{"formula": "Lu2Se2S", "sg": "Immm", "xc": "phonons at Γ and the response to a field (r²SCAN+rVV10)", "static permittivity, as AMSET was given it": 15.4, "polar phonon's effective energy [meV]": 30}
{"formula": "Ti8C3N4", "sg": "R-3m", "case": "spin-orbit: if heavy", "xc": "r2SCAN", "logarithmic mean energy of the phonons that couple in r2SCAN, with any correction for spin-orbit coupling [meV]": 41.1, "product of λ and the phonons' mean square energy in r2SCAN, with any correction for spin-orbit coupling [meV²]": 730}